Calculated properties

tungsten carbide (WC) (space group P-6m2, No. 187), Sn interstitial
functional: RPBE on r2SCAN geometries
remark: not checked against measurements; it pushes an atom of C off its site
solution energy of Sn relative to bulk Sn: 13.49 eV

the gas-phase ligand exchange Ti(CH3)Cl3 + SiH2Cl2 → TiH(CH3)Cl2 + SiHCl3
functional: CCSD(T)//ωB97X-D3(BJ)
remark: not checked against measurements
ΔHr(T = 298 K): 103.4 kJ mol⁻¹

polar orthorhombic (Pca21) ZrO2 with Ca on 3.12% of the cation sites and W on 3.12% of the cation sites, stress-free, one quasi-random Zr30CaWO64 cell, uniform polarization reversal through the tetragonal structure
functional: r2SCAN+rVV10
saddle-point volume per cation site: 34.14 Å³
calculated electronic band gap (at the transition state): 3.13 eV

amorphous indium-zinc oxide (1:3 In:Zn), H atom (neighbours Zn at 1.58 Å (which has 3 O), In at 1.95 Å (5 O); nearest O at 2.54 and 2.85 Å) at interstitial H (charge -1; as H on metal; nearest metals Zn at 1.6 Å, In at 1.9 Å, Zn at 2.4 Å, Zn at 3.1 Å and Zn at 3.4 Å)
functional: r2SCAN
remark: such values missed their lab check, which had only other elements; a learned potential made the glass; usually not the lowest form at this charge
C_Q(²H): 0.088 MHz
quadrupolar asymmetry parameter ηQ: 0.14